Calculated properties

monoclinic ordered Mg$_{0.25}$Zn$_{0.75}$SiO$_{3}$ (space group C2, no. 5) / PBE0 (remark: doubtful: it includes the strain energy of another functional's geometry) / ΔH$_{mix}$ relative to ZnSiO$_{3}$ (Ibam) and MgSiO$_{3}$ (Ibam) -2.040 meV per atom